Calculated properties

PBE gives Ag$_2$SmO$_4$ (space group I4$_1$/a) (remark: 4f moments left out) a highest magnetic moment on any atom of 0.12 Bohr magnetons, a net magnetization of 0.08 T, an abs((N_↑ − N_↓)/(N_↑ + N_↓)) at E$_F$ of 29 % and an energy of the lowest non-ferromagnetic order relative to the ferromagnetic state of 2 meV per magnetic atom. HSE06 predicts that alpha-Rb2Te (space group Pnma) has a calculated bandgap of 2.60 eV. Experiment gives Rb2Te (phase not stated) a band gap of 3.3 eV.